DFT results

Compound & Space group & System & Method & Remark & Surface energy per unit area [J/m^2] \\
\hline
Ca1 Co4 La1 P4(101) slab & P4/mmm & 14.2 Å film & vdW-DF-C09 & doubtful: it includes the strain energy of another functional's geometry & 1.71 \\